crystal, symmetry, theory, volume [A^3/atom]
BeHg4SSe3Te, No. 5, PET-OMAD-S (machine-learned potential), 26.4
Cu4C4N4SeS3, Cm, hybrid DFT (HSE06), 18.6